## monoclinic HfO2 (space group P21/c), La on Hf's site next to Ta on Hf's site, charge 0, atom: O with 1 Ta at 1.93 Å, 1 Hf at 2.11 Å and 1 La at 2.44 Å, 1.9 Å from the defect
HSE06 ΔSCF on r2SCAN geometries results
remark: such values missed their lab check
core-level O 1s binding-energy shift (relative to the same site in the perfect crystal): 0.08 eV
core-level O 1s binding-energy shift (relative to the mean over O's sites in the perfect crystal): -0.18 eV